tetragonal gallium(III) arsenate (GaAsO4) [I41/amd, #141] by HSE06 hybrid DFT -> calculated energy band gap 3.73 eV